Simulation summary

Compound & Case & Method & Remark & IIR per cell (in-plane, x + y) [km/mol] \\
\hline
hydroxylated α-cristobalite SiO2(101) (single silanols, 4.9 OH/nm²) & band of the bend of OH bonded to Si (mixed with the Si-O stretch of OH bonded to Si; motion of the slab's own bonds; 4 modes per cell) at the reacting site before the step O-H* + HfCp2Cl2 → O-Hf(C5H5)2Cl* + HCl, cell area 1.6 nm² & PBEsol & not checked against measurements; rough, from few k-points & 410 \\